Within TASK, a near-interface oxygen interstitial in SiO2/4H-SiC(1-100) (in 4H-SiC at 0.0 Å from interface 2, charge-dependent bonding: 1 C + 1 Si (+1), 2 Si (-2)) (remark: one site in one model; a metastable level in HSE06; its rebonding leaves an atom further out short of a bond; the defect moves or rebonds away from this site; its depth differs with its charge; the same calculation in HSE06 missed its lab check) is found to have a Fermi level above the 4H-SiC VBM at which charge states -1 and -2 have equal formation energy of 2.80 eV.